First-principles data

r2SCAN meta-GGA run on tetragonal Ti2CN (I4_1/amd, #141) finished: formation energy = -1.5 eV per atom
HSE06 hybrid DFT run on kyawthuite (bismuth antimonate) finished: calculated least direct gap = 4.41 eV, calculated band gap with spin-orbit coupling = 4.11 eV
r2SCAN, of the electrons alone, at long wavelengths run on KAlF4 (Amm2) finished: refractive index = 1.369, birefringence = 0.015
HSE06 hybrid DFT run on orthorhombic cesium zirconate (Cmcm, #63) finished: magnetic moment = 0.0 μB per atom
r2SCAN meta-GGA run on cubic thallium fluoride (Pm-3m, #221) finished: density = 9.79 g/cm³, cohesive energy = 3.25 eV/atom; vs observed: TlF (Pbcm): cohesive energy 582 kJ/mol (heats of formation); TlF (orthorhombic, Pbcm): density 8.36 g/cm³
r2SCAN+rVV10 run on rhombohedral Li8OF3 (R-3m, #166) finished: density = 1.46 g/cm³, energy above competing phases = 106 meV/atom, cohesive energy = 3.54 eV/atom, states at Fermi level = 0.12 per eV per atom
r2SCAN+rVV10 run on monoclinic NbNBr2 (P2_1/m, #11) finished: volume = 23 Å³ per atom
an optimally tuned hybrid (PBE-based, with a spin-orbit correction) run on monoclinic BiCaNaSe3 (Cm, #8) finished: calculated excess of the least direct gap over the band gap, by the optimally tuned hybrid = 0.11 eV
DFT (PBEsol) run on rhombohedral SnZn4KAs2 (R-3m, #166) finished: phonon-limited resistivity at 300 K along the best direction = 28.04 μΩ cm, ratio of the highest to the lowest resistivity by direction = 197.37, phonon-limited resistivity at 77 K by Ziman's formula = 9.44 μΩ cm, rise of the phonon-limited resistivity with temperature at 300 K = 0.34 % per K, Drude lifetime of the electrons at 300 K = 8.2 fs, plasma energy in PBEsol = 3.76 eV
r2SCAN+rVV10 run on α-manganese sulfide (Fm-3m, #225) finished: calculated band gap = 1.6 eV
r2SCAN meta-GGA run on monoclinic lead orthosilicate (Cm, #8) finished: magnetic moment = 0.0 μB per atom
PBEsol, from the optical spectrum run on SrMg3Tl (P4/nmm), wavelength: 300, thickness: 10 finished: plasma energy of the free electrons = 3.48 eV
r2SCAN meta-GGA run on tetragonal Be2ThGe2 (I4/mmm, #139) finished: volume = 17 Å³ per atom
HSE06 hybrid DFT run on tetragonal indium antimonate (I4_1md, #109) finished: calculated band gap = 2.3 eV
r2SCAN+rVV10 run on tetragonal Bi2Pt2Li3 (P-4m2, #115) finished: width of the hyperbolic range of photon energy = 0.00 eV, chroma C* = 38, lightness L* = 76, redness a* = 15, yellowness b* = 35, least plasma energy over polarisations = 5.81 eV
r2SCAN meta-GGA run on rhombohedral Tl2MgC2O6 (R-3m, #166) finished: formation energy = -1.7 eV per atom
HSE06 hybrid DFT run on monoclinic HfSiTe4 (C2/m, #12) finished: calculated band gap = 0.8 eV
r2SCAN meta-GGA run on YMgOsH6 (F-43m) finished: volume = 9 Å³ per atom
r2SCAN+rVV10 run on Li2BC (P63/mmc) finished: width of the clear window above the lowest plasmon = 0.37 eV, width of the hyperbolic range of photon energy = 1.33 eV, chroma C* = 68, lightness L* = 82, redness a* = -14, yellowness b* = 66
r2SCAN meta-GGA run on GdThIr2H4 (Amm2) finished: density = 12.35 g/cm³, cohesive energy = 4.93 eV/atom, states at Fermi level = 0.226 per eV per atom
HSE06 hybrid DFT run on rhombohedral NaGeBr3 (R-3, #148) finished: calculated band gap = 4.1 eV
r2SCAN, initial state alone run on BaRh2P2 (I4/mmm), element: Rh finished: mean initial-state estimate of the Rh 3d5/2 binding energy = 307.71 eV, range of the initial-state estimates of Rh 3d5/2 over the sites = 0.00 eV
r2SCAN meta-GGA run on tetragonal BeLiP (P4/nmm, #129) finished: electronic permittivity = 7.49, lowest optical vibration = 206 cm⁻¹, highest vibration at Γ, with the longitudinal shift = 638 cm⁻¹, frequency of Li in step with its own copies = 285 cm⁻¹
r2SCAN meta-GGA run on tetragonal BiGaNi2Hf2 (P-4m2, #115), no spin finished: formation energy = -0.5 eV per atom